DFT results

- the reaction CHNH2* → NH2* + CH* on Ru(10-15): r2SCAN+rVV10//rev-vdW-DF2 (remark: not checked against measurements) ΔE$_{rxn}$ (species adsorbed separately) -1.33 eV
- *Mo(OH)Cl$_3$ + *H → *MoCl$_3$ + *H$_2$O on Mo(110): r2SCAN+rVV10//rev-vdW-DF2 (remark: this method puts whole depositions too far uphill) ΔE$_{rxn}$ (species adsorbed separately) 1.99 eV